Calculated properties

InGa3Al4N8 (space group P3m1), +1.5% uniaxial strain along [0001] | PBEsol | average volume per atom 11.5 Å^3/atom
Ga<sub>5</sub>In<sub>3</sub>C<sub>6</sub> (space group No. 6) | r2SCAN | average volume per atom 14.5 Å^3/atom